Crystal  Space group  Method  Hole mass (harmonic mean over directions) [m_e]
CdSnS2  R3m, No. 160  PBE+D3  0.420